Calculations on neon (Ne) [Im-3m, cubic] with r2SCAN+D3(BJ) (remark: doubtful: two programs disagree under rVV10) yield a hole mass (harmonic mean over directions) of 5.627 m_e.
With HSE03, we obtain for C10F4N4S4 [P21/c] (remark: doubtful) a hole mass (harmonic mean over directions) of 1.798 m_e.
With DFT-PBEsol, we obtain for CsMg4SbAs2 [P4/mmm, tetragonal] ((100) in-plane biaxial strain of -1%) a hole mass (harmonic mean over directions) of 0.483 m_e, an energy relative to the unstrained cell of 1.332 meV/atom and a mean in-plane stress, positive in tension of -0.634 GPa.
With r2SCAN+D3(BJ), we obtain for SiCl3 [R-3, rhombohedral] ((0001) in-plane biaxial strain of -1.6%) (remark: doubtful) a hole mass (harmonic mean over directions) of 2.388 m_e.
Calculations on CuAlTe2 [I-42d] (+1.6% uniaxial strain along [100]) with DFT-PBEsol yield a hole mass (harmonic mean over directions) of 0.238 m_e, an energy relative to the unstrained cell of 0.958 meV/atom and a uniaxial stress, positive in tension of 0.743 GPa.
With LAK, we obtain for magnesium gallium sulfide (MgGa2S4) [R3m, rhombohedral] (remark: doubtful) a hole mass (harmonic mean over directions) of 0.914 m_e.
Calculations on a 2D sheet of InSiTe3 (-3% in-plane biaxial strain) with DFT-r2SCAN (remark: doubtful) yield a hole mass (harmonic mean over directions) of 0.293 m_e.
Calculations on CsMg2Cd2As3 [P-4m2, tetragonal] with rSCAN yield a hole mass (harmonic mean over directions) of 0.444 m_e.
With DFT-r2SCAN, we obtain for Be2Si2SbAs3 [C2] a hole mass (harmonic mean over directions) of 0.210 m_e and a median energy of the optical transitions of 4.493 eV.
With DFT-r2SCAN, we obtain for Cd2Ge3O8 [C2/m, monoclinic] (remark: doubtful) a hole mass (harmonic mean over directions) of 1.867 m_e.
With mTASK, we obtain for C2N2Te3 [Pnma] (remark: doubtful) a hole mass (harmonic mean over directions) of 0.984 m_e.
With MS2, we obtain for Pb3ZnSeTe3 [P3m1, trigonal] a hole mass (harmonic mean over directions) of 0.474 m_e.
Calculations on Sn2Pb2GeSTe4 [Imm2, orthorhombic] with DFT-r2SCAN yield a hole mass (harmonic mean over directions) of 0.095 m_e.
With SCAN, we obtain for Sr2AgO2Br [R-3m, rhombohedral] (remark: doubtful) a hole mass (harmonic mean over directions) of 5.682 m_e.
Calculations on TiSi2O6 [C2, monoclinic] (+2.4% strain applied along the [010] axis) with DFT-PBEsol yield a hole mass (harmonic mean over directions) of 2.651 m_e, an energy relative to the unstrained cell of 1.208 meV/atom and a uniaxial stress, positive in tension of 1.087 GPa.
Calculations on BaSCl [C2/m] with DFT-r2SCAN (remark: doubtful: two programs disagree under PBEsol) yield a hole mass (harmonic mean over directions) of 3.597 m_e.
With DFT-r2SCAN, we obtain for diindium trioxide (In2O3) [C2/m, monoclinic] (pressurized to 5 GPa) a hole mass (harmonic mean over directions) of 1.211 m_e.
With rev-vdW-DF2, we obtain for HfZr2S3Se3 [R3, rhombohedral] (-1% strain applied along the [11-20] axis) a hole mass (harmonic mean over directions) of 0.283 m_e, an energy relative to the unstrained cell of 0.915 meV/atom and a uniaxial stress, positive in tension of -1.173 GPa.
Calculations on AgGeSeF [P4/nmm, tetragonal] with DFT-r2SCAN yield a hole mass (harmonic mean over directions) of 0.420 m_e.
Calculations on Cu2CdGeS2Te2 [Fmm2, orthorhombic] with DFT-r2SCAN (remark: doubtful: the gap is so narrow that the bands may be inverted) yield a hole mass (harmonic mean over directions) of 0.210 m_e.
Calculations on Sn4PbCdSe6 [C2/m, monoclinic] with DFT-r2SCAN (remark: doubtful) yield a hole mass (harmonic mean over directions) of 0.233 m_e.
Calculations on Pb4Sn3S7 [Imm2] with HSE12 (remark: doubtful) yield a hole mass (harmonic mean over directions) of 0.100 m_e.
Calculations on strontium pyrotantalate (Sr2Ta2O7) [Cmc2_1, orthorhombic] with TASK (remark: doubtful) yield a hole mass (harmonic mean over directions) of 1.839 m_e.
Calculations on gadolinium orthovanadate (GdVO4) [I4_1/amd, tetragonal] (+1.5% equibiaxial strain in (100), other strain components zero) with DFT-PBEsol (remark: doubtful) yield a hole mass (harmonic mean over directions) of 5.019 m_e.